Computed values

Task: estimate the RPBE result for Mn2NiAuSb2 in R3m, #160 (remark: doubtful: it includes the strain energy of another functional's geometry).
Answer: E_f -0.11 eV atom⁻¹

Q: What does GFN1-xTB (tight binding) give for ZrTi6N7 in R-3m, #166 (external pressure of 5 GPa)?
A: The average volume per atom is 9.0 Å³/atom.

Task: estimate the PBE+D3(BJ) result for ordered In0.25Al0.75N in Cm, #8 (ε_[001] = +1%, uniaxial) (remark: doubtful).
Answer: hole eff. mass (directional harmonic avg.) 0.785 m_e

Task: estimate the DFT (LDA) result for W3O5Se4 in Amm2 (at 1 GPa).
Answer: average volume per atom 20.5 Å³/atom

Task: estimate the HSE06@PBE result for Ca3SbN in Pm-3m (+1% uniaxial strain along [110]).
Answer: calculated energy gap 1.31 eV

Task: estimate the LAK result for ordered Sn0.5Ge0.5 in P6_3mc, #186.
Answer: E_f 0.05 eV atom⁻¹

Q: What does DFT-PBEsol give for Sc5GaN6 in C2/m (remark: without LO-TO splitting)?
A: The top zone-centre optical mode is 664 cm^-1.

Q: What does DFT-PBE give for HfWO5 in Pmn2_1, #31 (remark: doubtful: it includes the strain energy of another functional's geometry)?
A: The E_f is -2.70 eV atom⁻¹.